DFT-LDA predicts that PbHg$_{2}$S$_{3}$ (lead mercury sulfide) (Cc) has a formation energy from the elements of -0.30 eV atom⁻¹.